Simulation summary

With r2SCAN, we obtain for Sr2ZnSbO6 (space group Fm-3m) a spin polarisation of the current, negative for the minority spin of -99 %, a lowest plasma frequency of any direction of 2.46 eV, a highest plasma frequency of any direction of 2.46 eV, a resistivity times mean free path of 21.6 10⁻¹⁶ Ω m², a resistivity times mean free path, along the best axis of 21.6 10⁻¹⁶ Ω m² and a resistivity times mean free path, along the worst axis of 21.6 10⁻¹⁶ Ω m².